Computed values

PbSn3Te4 in Pm-3m by PBEsol -> formation energy -0.33 eV/atom